ordered Si0.5Ge0.5 (space group P63/mmc) was studied in PET-OMat-S (machine-learned potential) (remark: doubtful: it relaxed to a cell whose proportions differ from the given one's by over 8%), where its volume equals 18 Å3/atom.